Calculated properties

HfZr$_{2}$Ti$_{2}$N$_{5}$ in R3m, S$_\text{N}$ (next to 3 Hf and 3 Ti), 20% S doping by WC -> density of states within about 0.4 eV of the Fermi level 0.442 states/eV per atom
MnFeGaBi in Pmn21, (100) surface, 4.1 Å film by DFT (PBE) -> work function 4.2 eV
(100) In$_{5}$P$_{3}$As$_{2}$ surface in Imm2, t$_{film}$ = 6.4 Å by DFT (PBE) -> ionization energy 5.1 eV
β-gallium(II) selenide in P6$_{3}$/mmc, two-dimensional (2D) nanosheet, layer count 1 by PBEsol+D3(BJ) -> electron affinity 3.6 eV; vs lab value: GaSe (phase not stated): electron affinity 3.35 eV
GeS, sheet by DFT-LDA -> ionization energy 4.7 eV
(001) WMo$_{2}$Si$_{6}$ surface in Immm, t$_{film}$ = 9.6 Å by MACE-MPA-0 (machine-learned potential) -> surface energy 2.7 J/m2
(111) antifluorite dipotassium sulfide surface, t$_{film}$ = 12.7 Å by HSE06@PBE -> ionization energy 3.9 eV
BaSrZr2O6 in I-42m, (100) surface, 11.8 Å film by PET-OMAD-S (machine-learned potential) -> surface energy 1.1 J/m2
YAgTe2 in P-421m, (100) surface, 6.9 Å film by r2SCAN meta-GGA -> calculated band gap 1.7 eV
WSSe in R3m, two-dimensional (2D) nanosheet, 3 layers thick by WC (remark: doubtful) -> electron affinity 3.4 eV
Mo2SeTe3, sheet by DFT (PBEsol) (remark: doubtful) -> work function 4.5 eV
Ni$_{2}$GeSi in Pmc2$_{1}$ by DFT (PBEsol) -> formation energy -0.5 eV/atom
(11-20) 3R-calcium disilicide surface, t$_{film}$ = 9.5 Å by DFT (PBEsol) -> work function 3.7 eV
Ba2H3NO6 in P-62m, K substituting for Ba, 1 in 4 by HSE06 hybrid DFT -> calculated widest gap near the Fermi level 4.010 eV, calculated gap between filled and empty levels 0.164 eV, net spin moment of the cell 1 μB, largest spin moment on one atom 0.139 μB
(001) FeB-type titanium monosilicide surface, t$_{film}$ = 9.9 Å by MACE-MPA-0 (machine-learned potential) -> surface energy 2.4 J/m2
WGe in P213, (001) surface, 10.0 Å film by DFT (PBE) -> density of states within about 0.2 eV of the Fermi level 0.546 states/eV per atom
Sn$_{2}$GeSi$_{3}$C$_{6}$ in P-62m by r²SCAN+rVV10 (remark: doubtful: the cell and its end members may not have kept one structure) -> energy of mixing from GeSiC2 and SnSiC2 in the P-6m2 structure -29.82 meV/atom
HfRu, (110)-oriented film, ≈9-Å-thick layer by DFT-LDA -> work function 4.7 eV
(100) Ti$_{2}$Pt$_{2}$AlAs surface in Pmn2$_{1}$, t$_{film}$ = 7.7 Å by DFT (PBEsol) -> mean distance to the nearest neighbour 2.489 Å, distance between the film's outermost nuclei 6.430 Å, shortest distance between two atoms 2.407 Å
Pb$_{2}$SSe in P4/nmm by rev-vdW-DF2 -> lattice constant a 4.289 Å, lattice constant c 12.15 Å
AuAg$_{3}$ in P-6m2 by DFT (PBEsol) -> lattice constant a 2.854 Å, lattice constant c 9.470 Å
MoRu$_{2}$IrO$_{8}$ in Pm by MS2 (remark: doubtful: it includes the strain energy of another functional's geometry) -> energy of mixing from Ru3IrO8 and Mo3IrO8 in the P2/m structure -11.25 meV/atom
TiPdSi2 in P21/m by DFT (PBEsol) -> lattice constant a 4.869 Å, lattice constant b 3.522 Å, lattice constant c 6.860 Å, density 5.952 g/cm³, mean distance to the nearest neighbour 2.420 Å, β of the conventional cell 93.32 °
Mg$_{2}$BiSb$_{3}$O$_{12}$ in Cmm2 by r²SCAN+D3(BJ) -> volume 11 Å³/atom